| formula | case | theory | length of the new Al-F bond in the product [Å] |
|---|---|---|---|
| hydroxylated alpha-phase Al2O3(1-102) carrying 4.1 on-top OH and 4.1 bridging OH per nm² | etch step *Al + *OH + HF(g) + NH3(g) → *Al-F + H2O(g) + NH3(g) (HF turning OH into H2O, with NH3 as the proton's relay), 1.22 nm² cell | r2SCAN+rVV10 | 1.71 |